Calculated properties

Within DFT (PBEsol), wurtzite MgSe (ε_biax = +1.5% in the (11-20) plane) is found to have an energy difference ΔE with respect to the unstrained lattice of 2.367 meV/atom and an average in-plane stress (σ_xx + σ_yy)/2 (tensile > 0) of 0.988 GPa.
Within GAM, stannite-type HgCu₂GeS₄ (ε_biax = -1% in the (110) plane) is found to have an energy difference ΔE with respect to the unstrained lattice of 1.661 meV/atom and an average in-plane stress (σ_xx + σ_yy)/2 (tensile > 0) of -1.105 GPa.
HgSe (space group P3221) (-2.25% uniaxial strain along [1-100]) was studied in DFT-LDA, where its energy difference ΔE with respect to the unstrained lattice equals 1.800 meV/atom and its applied uniaxial stress (σ > 0 for tension) equals -0.950 GPa.
Cd₂Hg₂Se₃Te (space group No. 6) (ε_biax = +0.75% in the (100) plane) was studied in Stillinger-Weber (force field), where its energy difference ΔE with respect to the unstrained lattice equals 0.932 meV/atom and its average in-plane stress (σ_xx + σ_yy)/2 (tensile > 0) equals 0.679 GPa.
Within r2SCAN meta-GGA, Ta₂MgO₆ (space group No. 136) (+0.8% axial strain in the [110] direction) is found to have an energy difference ΔE with respect to the unstrained lattice of 0.840 meV/atom and an applied uniaxial stress (σ > 0 for tension) of 2.935 GPa.
GaAl3PAs3 (space group Amm2) (+3% biaxial strain in the (001) plane) was studied in PET-OMat-S (machine-learned potential), where its energy difference ΔE with respect to the unstrained lattice equals 13.44 meV/atom and its average in-plane stress (σ_xx + σ_yy)/2 (tensile > 0) equals 3.043 GPa.
Within r2SCAN+D3(BJ)-ATM, AgKC₂ (space group No. 123) (ε_biax = -0.75% in the (110) plane) is found to have an energy difference ΔE with respect to the unstrained lattice of 1.486 meV/atom and an average in-plane stress (σ_xx + σ_yy)/2 (tensile > 0) of -1.381 GPa.
Mg₂SSe (space group No. 166) (ε_biax = -3% in the (0001) plane) was studied in r2SCAN meta-GGA, where its energy difference ΔE with respect to the unstrained lattice equals 18.85 meV/atom and its average in-plane stress (σ_xx + σ_yy)/2 (tensile > 0) equals -5.524 GPa.
β-TeO₃ (+1.6% axial strain in the [0001] direction) was studied in PET-OMat-S (machine-learned potential), where its energy difference ΔE with respect to the unstrained lattice equals 1.558 meV/atom and its applied uniaxial stress (σ > 0 for tension) equals 2.662 GPa.
Within PET-OMat-S (machine-learned potential), NiPdCaP₂ (space group No. 119) (+3.6% axial strain in the [001] direction) is found to have an energy difference ΔE with respect to the unstrained lattice of 8.661 meV/atom and an applied uniaxial stress (σ > 0 for tension) of 4.891 GPa.
Within PET-OMat-S+D3(BJ) (machine-learned potential), α-Bi₂SeO₅ (space group No. 39) (ε_biax = -0.8% in the (100) plane) is found to have an energy difference ΔE with respect to the unstrained lattice of 0.796 meV/atom and an average in-plane stress (σ_xx + σ_yy)/2 (tensile > 0) of -0.980 GPa.
Ga₂Au₂CaSr (space group No. 164) (+0.75% axial strain in the [1-100] direction) was studied in SevenNet-0 (machine-learned potential), where its energy difference ΔE with respect to the unstrained lattice equals 0.221 meV/atom and its applied uniaxial stress (σ > 0 for tension) equals 0.396 GPa.
Within GFN1-xTB (tight binding), AlGa₃N₄ (space group No. 160) (-0.8% axial strain in the [11-20] direction) is found to have an energy difference ΔE with respect to the unstrained lattice of 0.369 meV/atom and an applied uniaxial stress (σ > 0 for tension) of -1.156 GPa.
Within GFN1-xTB (tight binding), zincblende BP (-2.4% axial strain in the [001] direction) is found to have an energy difference ΔE with respect to the unstrained lattice of 5.627 meV/atom and an applied uniaxial stress (σ > 0 for tension) of -6.226 GPa.
Within DFT-LDA, rock-salt NaF (space group Fm-3m) (-1.5% biaxial strain in the (111) plane) is found to have an energy difference ΔE with respect to the unstrained lattice of 2.281 meV/atom and an average in-plane stress (σ_xx + σ_yy)/2 (tensile > 0) of -1.656 GPa.
Al₂Sr₃O₆ (space group No. 139) (ε_biax = +0.8% in the (001) plane) was studied in rigid-ion Morse (force field), where its energy difference ΔE with respect to the unstrained lattice equals 1.372 meV/atom and its average in-plane stress (σ_xx + σ_yy)/2 (tensile > 0) equals 2.074 GPa.
Within Stillinger-Weber (force field), cubic ZnS ([110], [001] shear strain component = +3%) is found to have an energy difference ΔE with respect to the unstrained lattice of 1.354 meV/atom and a τ of 0.748 GPa.
B₄PAsSb₂ (space group No. 121) (ε_biax = +3% in the (001) plane) was studied in DFT (PBEsol), where its energy difference ΔE with respect to the unstrained lattice equals 20.89 meV/atom and its average in-plane stress (σ_xx + σ_yy)/2 (tensile > 0) equals 7.085 GPa.
Within PET-MAD-S 1.6 (machine-learned potential), RuMoVTa (space group No. 99) (ε_biax = +1.5% in the (100) plane) is found to have an energy difference ΔE with respect to the unstrained lattice of 8.897 meV/atom and an average in-plane stress (σ_xx + σ_yy)/2 (tensile > 0) of 6.141 GPa.
Cd₃Mg₂Se₅ (space group No. 119) (ε_biax = +0.5% in the (001) plane) was studied in r2SCAN meta-GGA, where its energy difference ΔE with respect to the unstrained lattice equals 0.193 meV/atom and its average in-plane stress (σ_xx + σ_yy)/2 (tensile > 0) equals 0.218 GPa.
Within DFT (PBEsol), ZnBeS₂ (space group No. 115) (+1.5% axial strain in the [001] direction) is found to have an energy difference ΔE with respect to the unstrained lattice of 0.911 meV/atom and an applied uniaxial stress (σ > 0 for tension) of 1.330 GPa.
Ga₃InP₂Sb₂ (space group No. 6) (-1.5% axial strain in the [100] direction) was studied in SevenNet-l3i5 (machine-learned potential), where its energy difference ΔE with respect to the unstrained lattice equals 1.368 meV/atom and its applied uniaxial stress (σ > 0 for tension) equals -1.120 GPa.
Ge3Si2 (space group R-3m) (+4.5% biaxial strain in the (0001) plane) was studied in DFT (PBEsol), where its energy difference ΔE with respect to the unstrained lattice equals 46.00 meV/atom and its average in-plane stress (σ_xx + σ_yy)/2 (tensile > 0) equals 6.871 GPa.
Within DFT (PBEsol), AuK₃CsCl₃ (space group No. 221) (ε_biax = -3% in the (111) plane) is found to have an energy difference ΔE with respect to the unstrained lattice of 4.022 meV/atom and an average in-plane stress (σ_xx + σ_yy)/2 (tensile > 0) of -0.621 GPa.
Within PET-OMat-S (machine-learned potential), VPt (space group P4/mmm) (+1.5% biaxial strain in the (100) plane) is found to have an energy difference ΔE with respect to the unstrained lattice of 10.41 meV/atom and an average in-plane stress (σ_xx + σ_yy)/2 (tensile > 0) of 7.454 GPa.
Within r2SCAN meta-GGA, LaSrPSe (space group No. 160) (ε_biax = +0.8% in the (0001) plane) is found to have an energy difference ΔE with respect to the unstrained lattice of 1.257 meV/atom and an average in-plane stress (σ_xx + σ_yy)/2 (tensile > 0) of 0.844 GPa.
Within DFT (PBEsol), PdSe₂ (space group No. 61) (+2% [100] uniaxial strain, lateral dimensions fixed) is found to have an energy difference ΔE with respect to the unstrained lattice of 2.599 meV/atom and an applied uniaxial stress (σ > 0 for tension) of 2.145 GPa.
Within PET-MAD-S 1.6 (machine-learned potential), Zn3MoO6 (space group R3) (-2% biaxial strain in the (0001) plane) is found to have an energy difference ΔE with respect to the unstrained lattice of 7.570 meV/atom and an average in-plane stress (σ_xx + σ_yy)/2 (tensile > 0) of -5.811 GPa.
Within TM, BaAg2SnS2Se2 (space group C2) (-1% biaxial strain in the (001) plane) is found to have an energy difference ΔE with respect to the unstrained lattice of 0.831 meV/atom and an average in-plane stress (σ_xx + σ_yy)/2 (tensile > 0) of -0.515 GPa.
Within r2SCAN meta-GGA, RbK2LaCl6 (space group R3) (+1.5% uniaxial strain along [0001]) is found to have an energy difference ΔE with respect to the unstrained lattice of 0.240 meV/atom and an applied uniaxial stress (σ > 0 for tension) of 0.144 GPa.
Within DFT (PBEsol), CuCsS (space group No. 63) (+2.4% axial strain in the [010] direction) is found to have an energy difference ΔE with respect to the unstrained lattice of 1.405 meV/atom and an applied uniaxial stress (σ > 0 for tension) of 0.571 GPa.
Al3B2P3As2 (space group R3m) (+1.5% biaxial strain in the (0001) plane) was studied in r2SCAN meta-GGA, where its energy difference ΔE with respect to the unstrained lattice equals 5.044 meV/atom and its average in-plane stress (σ_xx + σ_yy)/2 (tensile > 0) equals 2.949 GPa.